Crystal; Symmetry; System; Functional; Change in cell volume [%]
PtCu6; R-3m; under 5 GPa; r²SCAN; -2.654